Calculated properties

UV2O6 [C2/m, no. 12]
functional: OFR2
highest spin magnetic moment among all atomic sites: 1.357 μ_B

PbZnTe2 [P4/mmm]
functional: BEEF-vdW
electronic density of states near the Fermi level (within about 0.2 eV): 0.429 states/eV per atom

Zr2Ti2C3 [C2/m, no. 12]
functional: r2SCAN
unit cell dimension a: 10.86 Å
unit-cell parameter b: 3.259 Å
c-axis length: 5.481 Å
calculated density: 5.553 g cm⁻³
mean nearest-neighbor separation: 2.178 Å
lattice parameter β (conventional cell): 104.4 °

Zr2Ti2CN3 [R3m], +1.2% uniaxial strain along [0001]
functional: revTPSS
electronic density of states near the Fermi level (within about 0.2 eV): 0.347 states/eV per atom

NbW3Se6Te2 [P-6m2, no. 187], ε_[1-100] = +1.6%, uniaxial
functional: rev-vdW-DF2
electronic density of states near the Fermi level (within about 0.4 eV): 0.262 states/eV per atom
E_strain: 1.496 meV/atom
uniaxial stress σ (positive in tension): 1.441 GPa

Ge2N2O [Cmc2_1, no. 36], ε_[010] = +1%, uniaxial
functional: PBEsol
computed min. direct gap: 2.899 eV

LaZn2GeP [Cmcm, no. 63]
functional: PBEsol
formation enthalpy: -0.59 eV atom⁻¹

Cr6IrRh [Pm-3, no. 200], (001) biaxial strain, ε∥ = +2%, ε⊥ = 0
functional: PET-OMat-S (machine-learned potential)
E_strain: 14.91 meV/atom
⟨σ∥⟩ (tension positive): 8.626 GPa

Co2Pt3 [R-3m, no. 166], constrained to the Ir2Pt3 lattice
functional: PBEsol
electronic density of states near the Fermi level (within about 0.2 eV): 1.284 states/eV per atom
spin polarisation of the electronic states near the Fermi level: -37.27 %
highest spin magnetic moment among all atomic sites: 1.892 μ_B

MnAlSi [Pnma, no. 62]
functional: r2SCAN
remark: doubtful
electron effective mass m*: 1.06 m_e

NbNi [Pmma, no. 51], ε_[001] = +1.2%, uniaxial
functional: PET-OMat-S (machine-learned potential)
E_strain: 1.525 meV/atom
uniaxial stress σ (positive in tension): 2.803 GPa

Ni5Al [P4/mmm]
functional: LDA
mean atomic volume: 10.5 A^3/atom

NaLi2Rh3Se6 [R-3, no. 148], constrained to the NaLi2Rh3S6 lattice
functional: r2SCAN
electron effective mass m*: 0.48 m_e

VS2 [P63/mmc], on the lattice of NbS2
functional: r2SCAN+D3(BJ)
electronic density of states near the Fermi level (within about 0.4 eV): 0.401 states/eV per atom
spin polarisation of the electronic states near the Fermi level: 70.91 %
highest spin magnetic moment among all atomic sites: 1.195 μ_B

Zn2InSn2 [I4/mmm, no. 139]
functional: LDA
remark: without LO-TO splitting
top zone-centre optical mode: 179 1/cm

tantalum(IV) oxide (TaO2) [I4_1/a, no. 88], shear strain of +4.5% between the [110] and [001] directions
functional: MACE-MPA-0 (machine-learned potential)
E_strain: 6.726 meV/atom
shear component of the stress tensor: 4.010 GPa